Calculated properties

| Crystal | Space group | System | Functional | Result |
|---|---|---|---|---|
| ordered Sn₀.₂₅Ge₀.₂₅Si₀.₅O₂ | P3 | +2.4% (0001) biaxial strain | r2SCAN meta-GGA | me* 0.65 m₀ |
| hcp Cd | P6₃/mmc | at a pressure of 4 GPa | DFT-LDA | lowest zone-centre optic mode frequency (negative when imaginary) 48.40 cm⁻¹ |